Within vdW-DF3-opt2, SnAl2CaO6 (P-3m1, #164) is found to have a hole mass (harmonic mean over directions) of 0.907 m_e.
Mg2AlSbN4 (Pmn21) (+1.5% uniaxial strain along [001]) was studied in r2SCAN, where its hole mass (harmonic mean over directions) equals 1.397 m_e, its energy relative to the unstrained cell equals 1.833 meV/atom and its uniaxial stress, positive in tension equals 3.376 GPa.